We ran r²SCAN on Mo on the Si site at the (114)[1-10] symmetric tilt grain boundary in C11b WSi2 (solute on the Si site 0.2 Å away from the interface plane, boundary area of 0.82 nm² per solute atom) (remark: not checked against measurements) and found that its segregation energy from a substitutional site in bulk WSi2 (negative if bound) is -3.20 eV.